Computed values

trisilylamine adsorbed on bare amorphous InGaZnO4, coverage 0.86 per nm², intact; r²SCAN+rVV10 (remark: one small patch, and a learned potential made the glass; at best metastable, as a reacted form is lower in r2SCAN+rVV10); E_def(surface): 0.81 eV; adsorbate deformation energy: 2.14 eV; interaction term of the adsorption energy, with adsorbate and surface in their deformed geometries: -4.84 eV; E_ads,nl (nonlocal dispersion part of the adsorption energy): -0.53 eV